Computed values

Q: What does r2SCAN on r2SCAN+rVV10 geometries give for a free-standing (100) film of 6 cation layers cut from polar orthorhombic (Pca21) Hf0.5Zr0.5O2 (polar axis c, Hf and Zr in alternate planes, 1×2 cell, bare, doped with 1 Ta for Hf and 1 N for O per 51 Å² cell, dopants in the middle layers) (remark: not checked against measurements; the doped film is only metastable; its sign can depend on which middle layer the dopants took)?
A: The vacuum-level step of the doped film minus that of the undoped film (each as the originally higher-level face minus the other) is -0.10 eV.

Task: estimate the LDA on r2SCAN+rVV10 geometries result for a slab model of the orthorhombic Pca21 Hf0.5Zr0.5O2 (001) surface (free-standing, 6 cation layers) (polar axis c, Hf and Zr in alternate planes, 1×2 cell, with 2 × (OH⁻ added on the positive face and H⁺ added on the negative face), doped with 1 Ce for Hf per 53 Å² cell, dopants in the outermost cation layer at the polarization's positive face) (remark: not checked against measurements; sensitive to the arrangement of H).
Answer: Δ[E_vac(+P face) − E_vac(−P face)] on doping 0.05 eV

Q: What does r2SCAN+rVV10 give for a t-Hf0.5Zr0.5O2 (101) slab in vacuum (P42/nmc, 6 cation layers) (indexed on a 3.6 × 3.6 × 5.2 Å cell, Hf and Zr in alternate planes, with 2 H2O taken up on each face, doped with 1 Sr for Hf and 1 O vacancy per 45 Å² cell, dopants in the second cation layer at the face with the higher vacuum level before doping) (remark: not checked against measurements; includes a lasting rearrangement of the host; sensitive to the arrangement of H)?
A: The vacuum-level step of the doped film minus that of the undoped film (each as the originally higher-level face minus the other) is -1.54 eV.

Q: What does PBEsol on r2SCAN+rVV10 geometries give for a slab model of the orthorhombic Pca21 Hf0.5Zr0.5O2 (100) surface (free-standing, 6 cation layers) (polarization on c, alternating Hf and Zr layers, (1×2) cell, bare surfaces, 1 Zn-for-Hf substitution and 1 O vacancy per 51 Å² cell, dopants in the middle layers) (remark: not checked against measurements; the doped film is only metastable; includes a rearrangement of a face; its sign can depend on which middle layer the dopants took)?
A: The vacuum-level step of the doped film minus that of the undoped film (each as the originally higher-level face minus the other) is 0.06 eV.

Q: What does r2SCAN on r2SCAN+rVV10 geometries give for a free-standing (001) film of 6 cation layers cut from polar orthorhombic (Pca21) ZrO2 (polar axis c, 1×2 cell, with 2 × (OH⁻ added on the positive face and H⁺ added on the negative face), doped with 2 Lu for Zr and 1 O vacancy per 53 Å² cell, dopants in the middle layers) (remark: not checked against measurements; the doped film is only metastable; includes a rearrangement of a face; sensitive to the arrangement of H; its sign can depend on which middle layer the dopants took)?
A: The Δ[E_vac(+P face) − E_vac(−P face)] on doping is -1.37 eV.

Task: estimate the r2SCAN+rVV10 result for a slab model of the orthorhombic Pca21 Hf0.5Zr0.5O2 (111) surface (free-standing, 6 cation layers) (c as polar axis, alternating Hf and Zr planes, 1×2 cell, positive face terminated by 2 OH⁻ and negative face by 2 H⁺, 2 La for Hf with 1 O vacancy per cell of 91 Å², dopants in the outermost cation layer on the positive side) (remark: not checked against measurements; includes a lasting rearrangement of the host; sensitive to the arrangement of H).
Answer: Δ[E_vac(+P face) − E_vac(−P face)] on doping -0.44 eV

Q: What does PBEsol on r2SCAN+rVV10 geometries give for a free-standing (001) slab of monoclinic (P21/c) Hf0.5Zr0.5O2 with 6 cation layers (Hf and Zr in alternate planes, 2×1 cell, bare, doped with 1 Si for Hf per 53 Å² cell, dopants in the middle layers) (remark: not checked against measurements; its sign can depend on which middle layer the dopants took)?
A: The vacuum-level step of the doped film minus that of the undoped film (each as the originally higher-level face minus the other) is -0.04 eV.

Q: What does PBEsol on r2SCAN+rVV10 geometries give for a free-standing (001) film of 6 cation layers cut from polar orthorhombic (Pca21) ZrO2 (polar axis c, 1×2 cell, with 2 × (OH⁻ added on the positive face and H⁺ added on the negative face), doped with 2 Y for Zr and 1 O vacancy per 53 Å² cell, dopants in the outermost cation layer at the polarization's positive face) (remark: not checked against measurements; includes a lasting rearrangement of the host; sensitive to the arrangement of H)?
A: The Δ[E_vac(+P face) − E_vac(−P face)] on doping is 0.15 eV.

Task: estimate the LDA on r2SCAN+rVV10 geometries result for an unsupported w-ZnO(0001) film (P6_3mc, 7 cation layers) (2×2 cell, with 2 × (OH⁻ added on the positive face and H⁺ added on the negative face), doped with 2 N for O and 1 O vacancy per 36 Å² cell, dopants in the outermost cation layer at the polarization's positive face) (remark: not checked against measurements; sensitive to the arrangement of H).
Answer: Δ[E_vac(+P face) − E_vac(−P face)] on doping 0.50 eV

Q: What does PBEsol on r2SCAN+rVV10 geometries give for a slab model of the orthorhombic Pca21 ZrO2 (001) surface (free-standing, 6 cation layers) (c-axis polar slab, 1×2 periodicity, 2 × (OH⁻ on the positive, H⁺ on the negative face), 1 Al_Zr and 1 F_O per 53 Å² cell, dopants in the film's middle layers) (remark: not checked against measurements; includes a rearrangement of a face; sensitive to the arrangement of H; its sign can depend on which middle layer the dopants took)?
A: The Δ[E_vac(+P face) − E_vac(−P face)] on doping is -1.40 eV.

Task: estimate the r2SCAN+rVV10 result for a slab model of the orthorhombic Pca21 HfO2 (111) surface (free-standing, 6 cation layers) (polar axis c, with 1 × (OH⁻ added on the positive face and H⁺ added on the negative face), doped with 1 La for Hf and 1 interstitial H per 45 Å² cell, dopants in the outermost cation layer at the polarization's negative face) (remark: not checked against measurements; sensitive to the arrangement of H).
Answer: Δ[E_vac(+P face) − E_vac(−P face)] on doping 0.93 eV

Task: estimate the PBEsol on r2SCAN+rVV10 geometries result for a free-standing (100) film of 6 cation layers cut from polar orthorhombic (Pca21) Hf0.5Zr0.5O2 (polar axis c, Hf and Zr in alternate planes, 1×2 cell, bare, doped with 1 Ca for Hf and 1 O vacancy per 51 Å² cell, dopants in the middle layers) (remark: not checked against measurements; the doped film is only metastable; includes a rearrangement of a face; its sign can depend on which middle layer the dopants took).
Answer: vacuum-level step of the doped film minus that of the undoped film (each as the originally higher-level face minus the other) -0.20 eV

Task: estimate the r2SCAN on r2SCAN+rVV10 geometries result for a free-standing (001) film of 6 cation layers cut from polar orthorhombic (Pca21) ZrO2 (polar axis c, 1×2 cell, with 2 × (OH⁻ added on the positive face and H⁺ added on the negative face), doped with 1 Nb for Zr and 1 N for O per 53 Å² cell, dopants in the outermost cation layer at the polarization's negative face) (remark: not checked against measurements; sensitive to the arrangement of H).
Answer: Δ[E_vac(+P face) − E_vac(−P face)] on doping -1.07 eV

Q: What does r2SCAN+rVV10 give for a slab model of the orthorhombic Pca21 Hf0.5Zr0.5O2 (001) surface (free-standing, 6 cation layers) (c as polar axis, alternating Hf and Zr planes, 1×2 cell, positive face terminated by 2 OH⁻ and negative face by 2 H⁺, 1 Ba for Hf with 1 O vacancy per cell of 53 Å², dopants in the outermost cation layer on the positive side) (remark: not checked against measurements; includes a lasting rearrangement of the host; sensitive to the arrangement of H)?
A: The Δ[E_vac(+P face) − E_vac(−P face)] on doping is 0.23 eV.

Task: estimate the r2SCAN+rVV10 result for a slab model of the orthorhombic Pca21 Hf0.5Zr0.5O2 (100) surface (free-standing, 6 cation layers) (polarization on c, alternating Hf and Zr layers, (1×2) cell, bare surfaces, 1 Mg-for-Hf substitution and 1 O vacancy per 51 Å² cell, dopants in the middle layers) (remark: not checked against measurements; the doped film is only metastable; includes a rearrangement of a face; its sign can depend on which middle layer the dopants took).
Answer: vacuum-level step of the doped film minus that of the undoped film (each as the originally higher-level face minus the other) -0.26 eV

Task: estimate the r2SCAN on r2SCAN+rVV10 geometries result for a slab model of the orthorhombic Pca21 Hf0.5Zr0.5O2 (111) surface (free-standing, 6 cation layers) (polar axis c, Hf and Zr in alternate planes, with 1 × (OH⁻ added on the positive face and H⁺ added on the negative face), doped with 2 Gd for Hf and 1 O vacancy per 45 Å² cell, dopants in the middle layers) (remark: not checked against measurements; the doped film is only metastable; sensitive to the arrangement of H; its sign can depend on which middle layer the dopants took).
Answer: Δ[E_vac(+P face) − E_vac(−P face)] on doping 0.37 eV

Q: What does LDA on r2SCAN+rVV10 geometries give for a free-standing (-111) slab of monoclinic (P21/c) ZrO2 with 6 cation layers (with 2 H2O taken up on each face, doped with 1 Ge for Zr per 44 Å² cell, dopants in the second cation layer) (remark: not checked against measurements; sensitive to the arrangement of H)?
A: The change in E_vac(dopant side) − E_vac(far side) due to doping is 0.00 eV.

Task: estimate the r2SCAN+rVV10 result for a free-standing (-111) film of 6 cation layers cut from monoclinic (P21/c) ZrO2 (with 2 H2O taken up on each face, doped with 2 Gd for Zr and 1 O vacancy per 44 Å² cell, dopants in the outermost cation layer) (remark: not checked against measurements; sensitive to the arrangement of H).
Answer: change in E_vac(dopant side) − E_vac(far side) due to doping -1.47 eV